Compound & Space group & Functional & Result \\
\hline
Zr$_{3}$Si$_{2}$ & P4/mbm & r2SCAN & EFG tensor eigenvalue V$_{zz}$ for Si 1.93 ×10²¹ V/m²; EFG asymmetry parameter η at the Si site 0.56 \\
AlCr$_{4}$V$_{5}$ & P4/mmm & r2SCAN & EFG tensor eigenvalue V$_{zz}$ for Al -1.04 ×10²¹ V/m²; EFG asymmetry parameter η at the Al site 0.00; magnitude of the Al quadrupole coupling constant 3.68 MHz; highest pure quadrupole resonance frequency of aluminum 1.11 MHz \\
CaAu6Zn4 & P-6m2 & r2SCAN & EFG tensor eigenvalue V$_{zz}$ for Ca -1.80 ×10²¹ V/m²; EFG asymmetry parameter η at the Ca site 0.00; magnitude of the Ca quadrupole coupling constant 1.78 MHz; highest pure quadrupole resonance frequency of calcium 0.382 MHz \\
VSn$_{2}$F$_{6}$ & C2/m & r²SCAN+U+rVV10 & EFG tensor eigenvalue V$_{zz}$ for Sn -16.6 ×10²¹ V/m²; EFG asymmetry parameter η at the Sn site 0.35; EFG tensor eigenvalue V$_{zz}$ for V 2.27 ×10²¹ V/m²; EFG asymmetry parameter η at the V site 0.25; magnitude of the V quadrupole coupling constant 2.85 MHz; highest pure quadrupole resonance frequency of vanadium 0.607 MHz \\
Nb5ZnB2 & I4/mcm & r2SCAN & EFG tensor eigenvalue V$_{zz}$ for Zn 1.00 ×10²¹ V/m²; EFG asymmetry parameter η at the Zn site 0.00; magnitude of the Zn quadrupole coupling constant 2.94 MHz; highest pure quadrupole resonance frequency of zinc 0.882 MHz; EFG tensor eigenvalue V$_{zz}$ for B 0.48 ×10²¹ V/m²; EFG asymmetry parameter η at the B site 0.20 \\
Sr2CoIn3 & P63/mmc & r2SCAN & EFG tensor eigenvalue V$_{zz}$ for Sr 3.26 ×10²¹ V/m²; EFG asymmetry parameter η at the Sr site 0.00; magnitude of the Sr quadrupole coupling constant 24.0 MHz; highest pure quadrupole resonance frequency of strontium 4.01 MHz; EFG tensor eigenvalue V$_{zz}$ for Co -1.96 ×10²¹ V/m²; EFG asymmetry parameter η at the Co site 0.04 \\
AlPd$_{2}$La$_{2}$ & Immm & r2SCAN & EFG tensor eigenvalue V$_{zz}$ for La 8.25 ×10²¹ V/m²; EFG asymmetry parameter η at the La site 0.03; magnitude of the La quadrupole coupling constant 41.1 MHz; highest pure quadrupole resonance frequency of lanthanum 8.81 MHz; EFG tensor eigenvalue V$_{zz}$ for Pd 15.8 ×10²¹ V/m²; EFG asymmetry parameter η at the Pd site 0.18 \\
AlGa$_{3}$Ir$_{4}$ & P4/mmm & r2SCAN & EFG tensor eigenvalue V$_{zz}$ for Al 0.22 ×10²¹ V/m²; EFG asymmetry parameter η at the Al site 0.00; magnitude of the Al quadrupole coupling constant 0.770 MHz; highest pure quadrupole resonance frequency of aluminum 0.231 MHz \\
Ga$_{5}$Rh$_{4}$Mn & P4/mmm & r2SCAN & EFG tensor eigenvalue V$_{zz}$ for Mn 2.95 ×10²¹ V/m²; EFG asymmetry parameter η at the Mn site 0.00; magnitude of the Mn quadrupole coupling constant 23.5 MHz; highest pure quadrupole resonance frequency of manganese 7.06 MHz \\
VAgRb$_{2}$Se$_{4}$ & Fddd & r²SCAN+rVV10 & EFG tensor eigenvalue V$_{zz}$ for V 1.57 ×10²¹ V/m²; EFG asymmetry parameter η at the V site 0.64; magnitude of the V quadrupole coupling constant 1.97 MHz; highest pure quadrupole resonance frequency of vanadium 0.405 MHz; EFG tensor eigenvalue V$_{zz}$ for Se -9.17 ×10²¹ V/m²; EFG asymmetry parameter η at the Se site 0.80 \\
In$_{2}$CrV$_{3}$C$_{2}$ & P3m1 & r2SCAN & EFG tensor eigenvalue V$_{zz}$ for Cr 1.97 ×10²¹ V/m²; EFG asymmetry parameter η at the Cr site 0.00; magnitude of the Cr quadrupole coupling constant 7.13 MHz; highest pure quadrupole resonance frequency of chromium 3.56 MHz \\
Ga$_{2}$ZnFe$_{5}$ & I4/mmm & r2SCAN & EFG tensor eigenvalue V$_{zz}$ for Zn -5.14 ×10²¹ V/m²; EFG asymmetry parameter η at the Zn site 0.00; magnitude of the Zn quadrupole coupling constant 15.2 MHz; highest pure quadrupole resonance frequency of zinc 4.55 MHz; EFG tensor eigenvalue V$_{zz}$ for Ga 4.70 ×10²¹ V/m²; EFG asymmetry parameter η at the Ga site 0.01 \\
ZnPt$_{2}$TiLa & I$\bar{4}$m2 & r2SCAN & EFG tensor eigenvalue V$_{zz}$ for La 8.52 ×10²¹ V/m²; EFG asymmetry parameter η at the La site 0.00; magnitude of the La quadrupole coupling constant 42.4 MHz; highest pure quadrupole resonance frequency of lanthanum 9.09 MHz; EFG tensor eigenvalue V$_{zz}$ for Ti 0.92 ×10²¹ V/m²; EFG asymmetry parameter η at the Ti site 0.00 \\
RuScGe & P$\bar{6}$2m & r2SCAN & EFG tensor eigenvalue V$_{zz}$ for Sc -1.35 ×10²¹ V/m²; EFG asymmetry parameter η at the Sc site 0.47; magnitude of the Sc quadrupole coupling constant 7.17 MHz; highest pure quadrupole resonance frequency of scandium 1.50 MHz; EFG tensor eigenvalue V$_{zz}$ for Ru 8.04 ×10²¹ V/m²; EFG asymmetry parameter η at the Ru site 0.34 \\
Pu$_{3}$YRb$_{4}$O$_{12}$ & Immm & r²SCAN+U & EFG tensor eigenvalue V$_{zz}$ for Rb -1.56 ×10²¹ V/m²; EFG asymmetry parameter η at the Rb site 0.77; magnitude of the Rb quadrupole coupling constant 5.05 MHz; highest pure quadrupole resonance frequency of rubidium 2.76 MHz; EFG tensor eigenvalue V$_{zz}$ for Y -2.94 ×10²¹ V/m²; EFG asymmetry parameter η at the Y site 0.26 \\
InZn$_{2}$Ni & Cmcm & r2SCAN & EFG tensor eigenvalue V$_{zz}$ for Ni -1.76 ×10²¹ V/m²; EFG asymmetry parameter η at the Ni site 0.18; magnitude of the Ni quadrupole coupling constant 6.88 MHz; highest pure quadrupole resonance frequency of nickel 3.46 MHz; EFG tensor eigenvalue V$_{zz}$ for Zn 4.89 ×10²¹ V/m²; EFG asymmetry parameter η at the Zn site 0.56 \\